First-principles data

compound; space group; system; functional; volume [Å³/atom]
SrPtZnAl2; I4mm; -; r2SCAN-L; 20.3
Sr2AsCl; R-3m; +2% biaxial strain in the (0001) plane; LDA; 29.2
ZrFeRhGa; F-43m; -; MS-B86bl; 14.6
PdGeS4; P2/m; 8 GPa; r2SCAN+rVV10; 17.0